Calculated properties

* (101)-oriented α-cristobalite SiO2 with 4.9 single surface silanol groups per square nanometer, etch step (*O)3Si(OCH3) + H2O(g) → (*O)3Si(OH) + CH3OH(g) (H2O replacing OCH3), 1.63 nm² cell: transition-state theory on RPBE//r2SCAN+rVV10 (remark: r2SCAN+rVV10 missed its lab check on barriers) log10 of the rate of crossing the barrier in s⁻¹ (from the gas at 1 Torr, per free site, 25 °C) -22.6, log10 of the rate of crossing the barrier in s⁻¹ (from the gas at 1 Torr, per free site, 250 °C) -12.3, log10 of the rate of crossing the barrier in s⁻¹ (from the gas at 1 Torr, per free site, 600 °C) -6.7, log10 of the rate constant of crossing the barrier in s⁻¹ (from the adsorbed state, 25 °C) -16.6, log10 of the rate constant of crossing the barrier in s⁻¹ (from the adsorbed state, 250 °C) -4.3, log10 of the rate constant of crossing the barrier in s⁻¹ (from the adsorbed state, 600 °C) 2.3
* chlorine-covered silicon (001)-2×1 surface with its in-plane lattice parameter changed by +1.5%, reaction GeH4(g) + Cl* → H* + GeH3Cl(g) (exchange with a surface group; the two bonds swap partners) at a surface Si atom, 2.44 nm² cell: transition-state theory on RPBE//r2SCAN+rVV10 (remark: not checked against measurements) log10 of the rate of crossing the barrier in s⁻¹ (from the gas at 1 Torr, per free site, 400 °C) -13.4, log10 of the rate of crossing the barrier in s⁻¹ (from the gas at 1 Torr, per free site, 600 °C) -9.6, log10 of the rate of crossing the barrier in s⁻¹ (from the gas at 1 Torr, per free site, 800 °C) -7.1, log10 of the rate of crossing the barrier in s⁻¹ (from the gas at 1 Torr, per free site, 1000 °C) -5.4
* Si0.5Ge0.5(100)-(2×1), with one H on each dimer atom, etch step (*Ge)2(*GeH)SiH + HF(g) → (*Ge)(*GeH)SiHF + *GeH (HF breaking the Si-Ge back bond), at the Si that starts bonded to H at 1.49, Ge at 2.38, Ge at 2.39 and Ge at 2.45 Å, whose 2.39 Å bond breaks, 1.22 nm² cell: transition-state theory on HSE06-D3(BJ)//r2SCAN+rVV10 (remark: r2SCAN+rVV10 missed its lab check on barriers; one random arrangement of the alloy) log10 of the rate of crossing the barrier in s⁻¹ (from the gas at 1 Torr, per free site, 25 °C) -21.4, log10 of the rate of crossing the barrier in s⁻¹ (from the gas at 1 Torr, per free site, 250 °C) -10.8, log10 of the rate of crossing the barrier in s⁻¹ (from the gas at 1 Torr, per free site, 600 °C) -5.1, log10 of the rate constant of crossing the barrier in s⁻¹ (from the adsorbed state, 25 °C) -15.4, log10 of the rate constant of crossing the barrier in s⁻¹ (from the adsorbed state, 250 °C) -3.8
* a-InGaZnO4 with 6.9 OH/nm², etch step *Ga + *OH + HF(g) → *Ga-F + H2O(g) (HF turning OH into H2O, with its F going to Ga), 1.16 nm² cell: transition-state theory on HSE06-D3(BJ)//r2SCAN+rVV10 (remark: not checked against measurements; one patch of a glass that a learned potential made; the barrier may be largely the molecule's release from another site; the products lie above the transition state; the surface is metastable, as it has a lower form) log10 of the rate of crossing the barrier in s⁻¹ (from the gas at 1 Torr, per free site, 600 °C) 4.1, log10 of the rate constant of crossing the barrier in s⁻¹ (from the adsorbed state, 25 °C) 6.7, log10 of the rate constant of crossing the barrier in s⁻¹ (from the adsorbed state, 250 °C) 8.9, log10 of the rate constant of crossing the barrier in s⁻¹ (from the adsorbed state, 600 °C) 10.1